Calculated properties

According to r2SCAN-D4//ωB97X-D3(BJ), dissociative ionization of gaseous SiF2I2 into SiF2I + I⁺ + 2 e⁻ by electron impact (remark: not checked against measurements) has a thermochemical threshold at 0 K of 13.47 eV.
According to PBEsol, layered hexagonal (held flat) AlN with Yb on 25% of the cation sites (stress-free, one quasi-random Al36Yb12N48 cell) (remark: not checked against measurements) has an a lattice parameter of 3.449 Å and a lattice constant c of 4.393 Å.
According to optB88-vdW//rev-vdW-DF2, the reaction CF3C(O)2CHC(O)CF(O)O* → CF3C(O)2CHC(O)CFO* + O* on Cu(111) (remark: the same calculation in rev-vdW-DF2 missed its lab check) has an energy barrier for the surface reaction from the adsorbed initial state of 0.08 eV.
At the B3LYP-D4/C-PCM level, the Hf-O bond-breaking step in the wet etch of Hf(OH)3-OSi(OH)3 (cluster model of Hf silicate) by aqueous HF with H3O⁺ (pathway with the new ligand coordinating to the metal first, 3 additional explicit waters, preformed etchant complex at 1 mol/L) (remark: this method missed its lab check; the metal has fewer neighbors than in many solids, so may react far more easily than its film; the metal may hold too few waters; ωB97M-V's barriers on metals are below measured ones; forms with a further bridge, which can be much lower, were left out) shows an increase in Gibbs energy at 25 °C across the pair of points setting the barrier in ωB97M-V of 77.4 kJ/mol.
According to r²SCAN, the 11 O atoms (those within 4 Å of the defect) at interstitial H (charge -1; as H on metal; nearest metals In at 1.9 Å, In at 2.0 Å, In at 2.9 Å, In at 3.0 Å and In at 3.2 Å) in amorphous In2O3 (remark: not checked against measurements; a learned potential made the glass; usually not the lowest form at this charge; without the cell's charged background, about 0.2 eV higher per unit of positive charge) has an average O 1s XPS binding-energy shift (initial-state approximation, referenced to the same atoms without the defect) of -0.10 eV.
According to transition-state theory on rev-vdW-DF2//r2SCAN+rVV10, the etch step *Hf + *OH + HF(g) + H2O(g) → *Hf-F + H2O(g) + H2O(g) (HF turning OH into H2O, with H2O as the proton's relay) on hydroxylated monoclinic HfO2(001), with 7.6 bridging OH per nm² (1.06 nm² cell) (remark: not checked against measurements; a lower path may exist; the barrier may be largely the molecule's release from another site; the products lie above the transition state) has a lg(k/s⁻¹) at 25 °C, reactant already adsorbed of 11.7.
At the r2SCAN on HSE06 geometries level, a copper substitutional on zinc in zincite (ZnO) (charge +1, spin 1, about C1 symmetry, nucleus: Zn with 4 O at 1.95 to 2.05 Å, 3.22 Å from the atom with the most spin) (remark: the isotropic part lacks core polarization) shows an isotropic hyperfine coupling constant of ⁶⁷Zn of -3.97 MHz and an axial hyperfine parameter b(⁶⁷Zn) (where A∥ = a + 2b) of 0.58 MHz.
At the HSE06 on r2SCAN geometries level, a Ga atom (bonded to 4 O; 3.58 Å from the defect) at an O vacancy (charge 0; the missing O was bonded to 1 Ga and 3 Zn; nearest metals Zn at 1.7 Å, Zn at 1.8 Å, Ga at 1.8 Å, Zn at 2.6 Å and In at 3.4 Å) in amorphous InGaZnO4 (remark: such values missed their lab check; a learned potential made the glass) shows a gallium-71 quadrupolar coupling C_Q of 17.9 MHz.
At the CCSD(T)//ωB97X-D3(BJ) level, the gas-phase proton-transfer reaction MoO2Cl2 + HI → MoO2ClI + HCl (remark: the same calculation in ωB97M-V missed its lab check on transition metals' reaction enthalpies) shows a ΔrH(298 K) of -6.7 kJ/mol.
According to ωB97M-V/C-PCM//B3LYP-D4 with no outer waters and a literature proton hydration energy, the aqueous half-reaction [VF3(H2O)3] + e⁻ ⇌ [VF3(H2O)3]⁻ (remark: the same calculation in ωB97M-V/SMD missed its lab check) has a standard half-cell reduction potential versus SHE of -1.33 V.
At the transition-state theory on r2SCAN+rVV10 (no better than guessing on published processes) level, the initial uptake of bis(cyclopentadienyl)ruthenium with no inhibitor on adsorbate-free Ru(0001) versus β-phase Si3N4(0001) with coverages of 6.0 OH nm⁻² and 6.0 NH nm⁻² (precursor supplied at 10 Pa) (remark: this method missed its lab check on sticking probabilities; first steps on ideal surfaces, not a film's selectivity; the slab has a lower form; this approach missed its lab check on selectivity; uptake on Ru(0001) may be too high) shows a log₁₀(r(Ru(0001))/r(hydroxylated Si3N4)), T = 150 °C of 23.7, a log₁₀(r(Ru(0001))/r(hydroxylated Si3N4)), T = 250 °C of 18.9 and a log₁₀(r(Ru(0001))/r(hydroxylated Si3N4)), T = 350 °C of 15.7.
At the HISS level, the sulfur–nickel complex (S_Si–Ni_i) in diamond cubic Si (Fd-3m) (total magnetic moment 1 μB for q = +1 and 0 μB for q = 0, metastable configuration at q = +1) (remark: it has rearranged away from the named sites; this method missed its lab check) shows a donor level (+/0) above Ev of 0.78 eV and a donor level (+/0) below Ec of 0.64 eV.